DFT results

Compound  Case  Method  Remark  Largest depth attained by Ar along the inward normal from the uppermost host atom (negative above it) [angstrom]  Greatest recoil energy of any of the slab's atoms [eV]
graphite (0001)  one impact of a neutral 5 eV Ar atom, incidence angle 60° from the surface normal, impact parameters 1.79 and 1.37 Å to two top-layer C atoms, slab at 0 K  PBEsol molecular dynamics  not checked against measurements; one trajectory, not a mean  -2.21  0.19